When ordered Mg$_{0.4}$Zn$_{0.6}$Se [R3m, rhombohedral] is calculated with PET-MAD-S 1.6 (machine-learned potential), the V/N is 24.1 A^3/atom. We ran HSE06 on MnFeZn$_{4}$ [P4/mmm, tetragonal] (+0.8% uniaxial strain along [100]) and found that its DOS within ~0.2 eV of E$_{F}$ is 0.260 states/eV per atom, its spin polarization near E$_{F}$ is -21.90 % and its largest on-site spin moment is 4.227 Bohr magnetons. When Ca$_{3}$AlO [Pm$\bar{3}$m, cubic] is calculated with PBEsol, the DOS within ~0.4 eV of E$_{F}$ is 0.566 states/eV per atom. We ran GW (G0W0@r2SCAN) on Ir$_{4}$S$_{3}$OCl$_{4}$ [P3m1, trigonal] and found that its theoretical direct band gap is 2.224 eV.